Computed values

Q: What does r²SCAN+rVV10 give for a surface O atom (bonded to Ru, and to C of the adsorbate; 0.9 Å above the adsorbate-free surface's top heavy atom) beside intact adsorbed thiophene on (0001) face of ruthenium with 25% of its hcp hollows filled by oxygen in a 2×2 superstructure (at a coverage of 0.99/nm²) (remark: partly dissociated, with a bond stretched by over 18%; a bond of the surface opens)?
A: The internuclear distance of the oxygen-ruthenium bond is 2.05 Å and the O–C bond length to the adsorbate is 1.32 Å.